Calculated properties

| crystal | symmetry | functional | remark | mixing energy relative to Li$_4$InVO$_6$ and Na$_4$InVO$_6$ in the Cm structure [meV per atom] |
|---|---|---|---|---|
| VInLi$_2$Na$_2$O$_6$ | Cm | PET-OMAD-S+D3(BJ) (machine-learned potential) | doubtful: the cell and its end members may not have kept one structure | 76.22 |